Simulation summary

We ran HSE06 hybrid DFT on neutral antimony on the indium site (next to 1 As and 3 Sb) in Ga$_{3}$In$_{2}$As$_{3}$Sb$_{2}$ (space group #8) (30-atom cell) and found that its computed highest occupied to lowest unoccupied eigenvalue gap is 0.000 eV.
We ran DFT (PBE) on a neutral H interstitial in W2MoSi6 (space group C222) (36-atom cell) and found that its computed highest occupied to lowest unoccupied eigenvalue gap is 0.000 eV.